With r2SCAN meta-GGA, we obtain for CaCu8P4 in I4/m an interband part of Im ε(ω) at a photon energy of 3 eV of 14 and an interband part of Im ε(ω) at a photon energy of 5 eV of 6.9.
With r²SCAN+U, we obtain for monoclinic Cs2KMn3F12 in C2/c, No. 15 an occupation n_5p per Cs atom of 6.0, a band center ε_5p − E_VBM of occupied Cs states of -6.31 eV, an occupation n_3p per K atom of 6.0, a band center ε_3p − E_VBM of occupied K states of -11.16 eV, an occupation n_3d per Mn atom of 4.8 and a band center ε_3d − E_VBM of occupied Mn states of -3.66 eV.